First-principles data

| Formula | Symmetry | Case | Theory | Remark | Surface energy per unit area [J m⁻²] |
|---|---|---|---|---|---|
| Y2ScNbO7 | Cm | (010) surface, 4.8 Å film | DFT (PBE) | - | 1.22 |
| B1 GeC(001) surface | - | slab thickness = 15.2 Å | PET-OMat-S (machine-learned potential) | - | 0.71 |
| monoclinic In3Al2GaP3As3(010) surface | Cm | slab thickness = 12.3 Å | DFT-LDA | doubtful: it includes the strain energy of another functional's geometry | 0.85 |
| rhombohedral GaN(11-20) surface | R-3m | slab thickness = 9.4 Å | PET-OMat-S (machine-learned potential) | - | 1.44 |
| CsCl-type PdAl(110) surface | - | slab thickness = 4.4 Å | DFT (PBEsol) | doubtful: it includes the strain energy of another functional's geometry | 1.56 |
| tetragonal ordered YSc0.5In0.5N2(100) surface | I-4m2 | slab thickness = 12.0 Å | DFT (PBE) | - | 0.88 |
| tetragonal SiTe2(110) surface | I-42d | slab thickness = 6.7 Å | DFT (PBE) | doubtful: it includes the strain energy of another functional's geometry | 0.38 |
| monoclinic MgCd2SeTe2(010) surface | Cm | slab thickness = 4.5 Å | DFT (PBE) | doubtful: it includes the strain energy of another functional's geometry | 0.21 |
| B31 RhGe(001) surface | - | slab thickness = 6.5 Å | PW91 | doubtful: it includes the strain energy of another functional's geometry | 1.51 |
| Ir2P | Fm-3m | (111) surface, 16.1 Å film | WC | doubtful: it includes the strain energy of another functional's geometry | 2.15 |
| γ-TaNO(100) surface | - | slab thickness = 6.2 Å | MS2 | doubtful: it includes the strain energy of another functional's geometry | 0.76 |
| monoclinic Ru3Rh4(100) surface | C2/m | slab thickness = 13.4 Å | DFT-LDA | doubtful: it includes the strain energy of another functional's geometry | 3.37 |